Calculated properties

| formula | space group | method | energy of formation [eV per atom] | measured |
|---|---|---|---|---|
| NbGe₃ | P1̄, triclinic | r²SCAN | -0.15 | - |
| Al₉Fe₂₁O₄₀ | C2, monoclinic | r²SCAN+U | -2.16 | - |
| Sn2O | C2 | r²SCAN+rVV10 | -0.94 | - |
| ScCaCF | I4₁/a, tetragonal | r²SCAN | -1.78 | - |
| B₂SeS₂ | C2/c, monoclinic | r²SCAN+rVV10 | -0.36 | - |
| Sc₇Si₃ | I4/mcm, tetragonal | r²SCAN | -0.59 | - |
| Sc₄As₂S₃ | Cm, monoclinic | r²SCAN+rVV10 | -1.91 | - |
| BaYCuO3 | Pnma | r²SCAN | -2.64 | - |
| VTlH | P4/nmm | r²SCAN | -0.14 | - |
| CuV | Pbcm, orthorhombic | r²SCAN | 0.01 | - |
| B3 magnesium sulfide | - | r²SCAN | -1.65 | MgS (Fm-3m): formation enthalpy = -347 kJ/mol, or -1.8 eV/atom (298 K) |
| Bi₂GeSe₅ | Cmc2₁, orthorhombic | r²SCAN+rVV10 | -0.22 | - |
| HfGe₄Bi₅ | P4/mmm, tetragonal | r²SCAN+rVV10 | 0.24 | - |
| Sc₂Mn₂S₅ | C2/m, monoclinic | r²SCAN+rVV10 | -1.68 | - |
| LaHfO₆As | P1̄, triclinic | r²SCAN+rVV10 | -2.89 | - |
| RhGa₂CuS₅ | Cm, monoclinic | r²SCAN+rVV10 | -0.72 | - |
| LuGdO₃ | Pnma, orthorhombic | r²SCAN | -3.75 | - |
| SnAlAsO₄ | Pnma, orthorhombic | r²SCAN+rVV10 | -2.08 | - |
| SnHgSr | F4̄3m, cubic | r²SCAN+rVV10 | -0.59 | - |
| BeCN₂ | I4̄2d, tetragonal | r²SCAN+rVV10 | -0.57 | - |
| BiGaO2(CO3) | P21/c | r²SCAN+rVV10 | -1.64 | - |
| Sr2MoOS3 | P1 | r²SCAN | -1.99 | - |
| RuAlO₄ | I4₁md, tetragonal | r²SCAN+U | -1.95 | - |
| Bi3ScIr4O14 | R-3m | r²SCAN | -1.39 | - |